Computed values

- nickeline (NiAs): r2SCAN spin polarization P of the electric current (P < 0 for minority spin) 0.00 %, min. plasma freq. over all directions 6.54 eV, largest plasma energy ħω_p along any direction 6.99 eV, ρ_0λ 8.5 10⁻¹⁶ Ω m², product of bulk resistivity and mean free path along the most favourable axis 7.8 10⁻¹⁶ Ω m², ρλ along the worst axis 8.9 10⁻¹⁶ Ω m²
- HfZrC (space group R-3m, rhombohedral): r2SCAN spin polarization P of the electric current (P < 0 for minority spin) 0.00 %, min. plasma freq. over all directions 1.30 eV, largest plasma energy ħω_p along any direction 3.15 eV, ρ_0λ 24.7 10⁻¹⁶ Ω m², product of bulk resistivity and mean free path along the most favourable axis 18.0 10⁻¹⁶ Ω m², ρλ along the worst axis 100.7 10⁻¹⁶ Ω m²
- Zr2Cl3 (space group P-3m1, trigonal): r2SCAN+rVV10 spin polarization P of the electric current (P < 0 for minority spin) 0.00 %, root mean square Fermi velocity 2.05 10⁵ m/s, min. plasma freq. over all directions 0.00 eV, ρ_0λ 186.5 10⁻¹⁶ Ω m², product of bulk resistivity and mean free path along the most favourable axis 124.4 10⁻¹⁶ Ω m², a-axis plasma energy ħω_p 0.97 eV
- ordered Hf0.5Zr0.5N (space group P6_3/mmc, hexagonal): r2SCAN spin polarization P of the electric current (P < 0 for minority spin) 0.00 %, min. plasma freq. over all directions 1.39 eV, largest plasma energy ħω_p along any direction 2.35 eV, ρ_0λ 81.5 10⁻¹⁶ Ω m², product of bulk resistivity and mean free path along the most favourable axis 54.1 10⁻¹⁶ Ω m², ρλ along the worst axis 108.9 10⁻¹⁶ Ω m²
- Cu4HgSn (space group F-43m): r2SCAN spin polarization P of the electric current (P < 0 for minority spin) 0.00 %, min. plasma freq. over all directions 6.47 eV, largest plasma energy ħω_p along any direction 6.47 eV, ρ_0λ 12.4 10⁻¹⁶ Ω m², product of bulk resistivity and mean free path along the most favourable axis 12.4 10⁻¹⁶ Ω m², ρλ along the worst axis 12.4 10⁻¹⁶ Ω m²
- Pd5InAs (space group P4/mmm, tetragonal): r2SCAN spin polarization P of the electric current (P < 0 for minority spin) 0.00 %
- HfZr (space group P-6m2): r2SCAN spin polarization P of the electric current (P < 0 for minority spin) 0.00 %, min. plasma freq. over all directions 3.80 eV, largest plasma energy ħω_p along any direction 4.00 eV, ρ_0λ 15.3 10⁻¹⁶ Ω m², product of bulk resistivity and mean free path along the most favourable axis 14.7 10⁻¹⁶ Ω m², ρλ along the worst axis 15.6 10⁻¹⁶ Ω m²
- AgSb2As (space group P4mm, tetragonal): r2SCAN spin polarization P of the electric current (P < 0 for minority spin) 0.00 %, min. plasma freq. over all directions 5.40 eV, largest plasma energy ħω_p along any direction 6.17 eV, ρ_0λ 14.2 10⁻¹⁶ Ω m², product of bulk resistivity and mean free path along the most favourable axis 13.2 10⁻¹⁶ Ω m², ρλ along the worst axis 16.9 10⁻¹⁶ Ω m²
- B2 NiAl: r2SCAN spin polarization P of the electric current (P < 0 for minority spin) 0.00 %, min. plasma freq. over all directions 7.34 eV, largest plasma energy ħω_p along any direction 7.34 eV, ρ_0λ 7.3 10⁻¹⁶ Ω m², product of bulk resistivity and mean free path along the most favourable axis 7.3 10⁻¹⁶ Ω m², ρλ along the worst axis 7.3 10⁻¹⁶ Ω m²
- Zn2PbN (space group P6_3/mmc, hexagonal): r2SCAN spin polarization P of the electric current (P < 0 for minority spin) 0.00 %, min. plasma freq. over all directions 2.96 eV, largest plasma energy ħω_p along any direction 6.64 eV, ρ_0λ 14.2 10⁻¹⁶ Ω m², product of bulk resistivity and mean free path along the most favourable axis 11.1 10⁻¹⁶ Ω m², ρλ along the worst axis 31.1 10⁻¹⁶ Ω m²
- BiSn2O6 (space group P4_2/mnm, tetragonal): r2SCAN+rVV10 spin polarization P of the electric current (P < 0 for minority spin) 0.00 %, root mean square Fermi velocity 3.26 10⁵ m/s, min. plasma freq. over all directions 1.11 eV, ρ_0λ 34.7 10⁻¹⁶ Ω m², product of bulk resistivity and mean free path along the most favourable axis 25.3 10⁻¹⁶ Ω m², ρλ along the worst axis 134.6 10⁻¹⁶ Ω m²
- Ta3B2 (space group P4/mbm, tetragonal): r2SCAN spin polarization P of the electric current (P < 0 for minority spin) 0.00 %, min. plasma freq. over all directions 4.32 eV, largest plasma energy ħω_p along any direction 5.50 eV, ρ_0λ 15.3 10⁻¹⁶ Ω m², product of bulk resistivity and mean free path along the most favourable axis 11.7 10⁻¹⁶ Ω m², ρλ along the worst axis 18.0 10⁻¹⁶ Ω m²
- Y4InTe3 (space group Cmmm, orthorhombic): r2SCAN+rVV10 spin polarization P of the electric current (P < 0 for minority spin) 0.00 %, root mean square Fermi velocity 5.97 10⁵ m/s, min. plasma freq. over all directions 3.28 eV, ρ_0λ 26.5 10⁻¹⁶ Ω m², product of bulk resistivity and mean free path along the most favourable axis 24.6 10⁻¹⁶ Ω m², ρλ along the worst axis 27.9 10⁻¹⁶ Ω m²
- GaB2 (space group P6/mmm): r2SCAN spin polarization P of the electric current (P < 0 for minority spin) 0.00 %, min. plasma freq. over all directions 10.67 eV, largest plasma energy ħω_p along any direction 12.05 eV, ρ_0λ 7.0 10⁻¹⁶ Ω m², product of bulk resistivity and mean free path along the most favourable axis 5.7 10⁻¹⁶ Ω m², ρλ along the worst axis 8.0 10⁻¹⁶ Ω m²
- TiNiSb (space group F-43m, cubic): r2SCAN+rVV10 spin polarization P of the electric current (P < 0 for minority spin) 0.00 %, root mean square Fermi velocity 2.27 10⁵ m/s, min. plasma freq. over all directions 2.41 eV, ρ_0λ 20.7 10⁻¹⁶ Ω m², product of bulk resistivity and mean free path along the most favourable axis 20.7 10⁻¹⁶ Ω m², ρλ along the worst axis 20.7 10⁻¹⁶ Ω m²
- CaN2 (space group I4/mmm, tetragonal): r2SCAN spin polarization P of the electric current (P < 0 for minority spin) 0.00 %, min. plasma freq. over all directions 0.72 eV, largest plasma energy ħω_p along any direction 1.49 eV, ρ_0λ 127.5 10⁻¹⁶ Ω m², product of bulk resistivity and mean free path along the most favourable axis 77.2 10⁻¹⁶ Ω m², ρλ along the worst axis 189.1 10⁻¹⁶ Ω m²